{"formula": "Au₅GaSb", "sg": "#123", "xc": "DFT-r2SCAN", "states at the Fermi level per eV per atom of its element (Au 5d)": 0.099, "states at the Fermi level per eV per atom of its element (Ga 4s)": 0.14, "states at the Fermi level per eV per atom of its element (Ga 4p)": 0.35, "states at the Fermi level per eV per atom of its element (Sb 5s)": 0.034, "states at the Fermi level per eV per atom of its element (Sb 5p)": 0.56}